[r2SCAN on HSE06 geometries] B1 magnesium monoxide, nitrogen on the oxygen site next to an oxygen-site vacancy, charge 0, spin 1/2, about C2v symmetry, nucleus: Mg with 1 N at 2.04 Å and 4 O at 2.04 to 2.13 Å, 3.14 Å from the atom with the most spin, mean of 2 alike: ²⁵Mg nuclear quadrupole coupling constant = -12.4 MHz, Voronoi spin population of the atom = 0.090 electrons